{"formula": "monoclinic Si5C3", "sg": "Pm", "case": "neutral silicon monovacancy (site 3 of 5), 32-atom cell", "xc": "PBEsol+D3", "density of states within about 0.4 eV of the Fermi level [states/eV per atom]": 0.106}
{"formula": "hexagonal ordered Hf0.5Ti0.5B2", "sg": "P6/mmm", "xc": "optB86b-vdW", "density of states within about 0.4 eV of the Fermi level [states/eV per atom]": 0.131}
{"formula": "orthorhombic ordered TiNiSi0.5Ge0.5", "sg": "Pmn2_1", "xc": "MS2", "density of states within about 0.4 eV of the Fermi level [states/eV per atom]": 0.506}
{"formula": "trigonal Al2InN2P", "sg": "P3m1", "case": "carbon replacing nitrogen (next to 1 Al), 1 in 8", "xc": "DFT (r2SCAN)", "density of states within about 0.4 eV of the Fermi level [states/eV per atom]": 0.089}
{"formula": "orthorhombic zirconium tantalum niobium nitride Zr2TaNb5N5", "sg": "Pmm2", "xc": "r²SCAN+SOC", "density of states within about 0.4 eV of the Fermi level [states/eV per atom]": 0.549}
{"formula": "tetragonal Fe-Pt-Co-Ni compound FePt4Co2Ni", "sg": "P-4m2", "xc": "WC", "density of states within about 0.4 eV of the Fermi level [states/eV per atom]": 1.109, "spin polarisation near the Fermi level [%]": -41.70, "largest spin moment on one atom [μB]": 2.938}
{"formula": "tetragonal ordered TiTa0.5Nb0.5Ru2", "sg": "P4/mmm", "case": "hafnium replacing titanium (site 1 of 2), 12.5% Hf", "xc": "DFT (PBEsol)", "density of states within about 0.4 eV of the Fermi level [states/eV per atom]": 0.791}
{"formula": "W2MoGeSi5", "sg": "Fmm2", "case": "neutral Ge-on-W antisite, 27-atom cell", "xc": "DFT-LDA", "density of states within about 0.4 eV of the Fermi level [states/eV per atom]": 0.247}
{"formula": "AgIn5S8", "sg": "F-43m", "case": "Zn substituting for In (6-fold site), 10% Zn", "xc": "DFT-LDA", "density of states within about 0.4 eV of the Fermi level [states/eV per atom]": 0.194}
{"formula": "orthorhombic WNbTa4C2N4", "sg": "Imm2", "xc": "DFT-LDA", "density of states within about 0.4 eV of the Fermi level [states/eV per atom]": 0.143, "energy of mixing from Ta2NbCN2 and Ta2WCN2 in the Amm2 structure [meV/atom]": -16.59}
{"formula": "tetragonal sodium iron arsenide NaFeAs", "sg": "P4/nmm", "xc": "DFT (PBE)", "remark": "doubtful", "density of states within about 0.4 eV of the Fermi level [states/eV per atom]": 0.651}
{"formula": "osbornite (TiN)", "case": "selenium replacing nitrogen, 1 in 16", "xc": "DFT-LDA", "density of states within about 0.4 eV of the Fermi level [states/eV per atom]": 0.414}
{"formula": "NbRu2Al", "sg": "Fm-3m", "case": "Ti substituting for Nb, 1 in 8", "xc": "DFT (r2SCAN)", "remark": "doubtful", "density of states within about 0.4 eV of the Fermi level [states/eV per atom]": 0.154}
{"formula": "trigonal zirconium tantalum aluminum carbide Zr3TaAl2C2", "sg": "P3m1", "case": "boron replacing carbon (next to 6 Zr), 1 in 8", "xc": "DFT (PBEsol)", "density of states within about 0.4 eV of the Fermi level [states/eV per atom]": 0.417}
{"formula": "rock salt LaSb", "case": "neutral interstitial hydrogen atom, 32-atom cell", "xc": "DFT-LDA", "density of states within about 0.4 eV of the Fermi level [states/eV per atom]": 0.212}
{"formula": "rhombohedral platinum nickel silicide PtNi3Si4", "sg": "R3", "case": "germanium replacing silicon (next to 6 Ni, 1 Pt and 6 Si), 12.5% Ge", "xc": "DFT (PBE)", "density of states within about 0.4 eV of the Fermi level [states/eV per atom]": 0.383}
{"formula": "orthorhombic ordered W0.5Mo0.5Si2", "sg": "Cmmm", "case": "neutral molybdenum monovacancy, 36-atom cell", "xc": "DFT (r2SCAN)", "density of states within about 0.4 eV of the Fermi level [states/eV per atom]": 0.103}
{"formula": "SiPb", "sg": "P63mc", "xc": "DFT-LDA", "density of states within about 0.4 eV of the Fermi level [states/eV per atom]": 0.083}
{"formula": "orthorhombic titanium tantalum carbide TiTaC2", "sg": "Pmm2", "xc": "DFT (PBE)", "remark": "doubtful", "density of states within about 0.4 eV of the Fermi level [states/eV per atom]": 0.699}
{"formula": "cubic ordered SnAs0.75P0.25", "sg": "Pm-3m", "case": "antimony replacing arsenic, 1 in 12", "xc": "DFT (PBE)", "density of states within about 0.4 eV of the Fermi level [states/eV per atom]": 0.351}
{"formula": "AgGa4", "sg": "Ccce", "xc": "DFT-LDA", "density of states within about 0.4 eV of the Fermi level [states/eV per atom]": 0.349}
{"formula": "monoclinic La-Pd-Zn-Sn compound La2Pd2ZnSn", "sg": "Pc", "case": "neutral tin monovacancy, 24-atom cell", "xc": "DFT (r2SCAN)", "density of states within about 0.4 eV of the Fermi level [states/eV per atom]": 0.626}
{"formula": "orthorhombic Co-Pt-Ni-Al compound Co2PtNiAl4", "sg": "Amm2", "xc": "DFT (r2SCAN)", "density of states within about 0.4 eV of the Fermi level [states/eV per atom]": 0.242, "spin polarisation near the Fermi level [%]": 19.46, "largest spin moment on one atom [μB]": 1.172}
{"formula": "rhombohedral Ag-Au-Cu-Sn compound Ag4AuCuSn6", "sg": "R-3", "xc": "optB88-vdW", "density of states within about 0.4 eV of the Fermi level [states/eV per atom]": 0.379}
{"formula": "cubic Ag", "sg": "Fm-3m", "case": "neutral native silver interstitial, 27-atom cell", "xc": "DFT (PBE)", "remark": "doubtful", "density of states within about 0.4 eV of the Fermi level [states/eV per atom]": 0.302}
{"formula": "trigonal niobium tin sulfide NbSnS4", "sg": "P3m1", "xc": "DFT-LDA", "density of states within about 0.4 eV of the Fermi level [states/eV per atom]": 0.333}
{"formula": "trigonal Pt3SnS2Se6", "sg": "P3m1", "case": "antimony replacing selenium (site 6 of 6), 1 in 24", "xc": "PBE+D3(BJ)", "density of states within about 0.4 eV of the Fermi level [states/eV per atom]": 0.225}
{"formula": "HfTa3C4", "sg": "R-3m", "case": "P substituting for C (next to 2 Hf and 4 Ta), under +3% of biaxial strain in the (111) plane, 1 in 16", "xc": "DFT (PBE)", "density of states within about 0.4 eV of the Fermi level [states/eV per atom]": 0.321}
{"formula": "L12 Al3Sc", "case": "titanium replacing scandium, 25% Ti", "xc": "DFT (PBEsol)", "density of states within about 0.4 eV of the Fermi level [states/eV per atom]": 0.331}
{"formula": "LiSr3IrO6", "sg": "R-3c", "xc": "DFT-LDA", "density of states within about 0.4 eV of the Fermi level [states/eV per atom]": 0.502, "spin polarisation near the Fermi level [%]": -21.17, "largest spin moment on one atom [μB]": 0.646}
{"formula": "Ge2SbGaTe5", "sg": "P3m1", "xc": "rev-vdW-DF2", "density of states within about 0.4 eV of the Fermi level [states/eV per atom]": 0.338}
{"formula": "tetragonal strontium titanium niobium oxide Sr2TiNbO6", "sg": "P4/mmm", "case": "neutral oxygen monovacancy (next to 2 Ti), 30-atom cell", "xc": "DFT (PBE)", "density of states within about 0.4 eV of the Fermi level [states/eV per atom]": 0.314}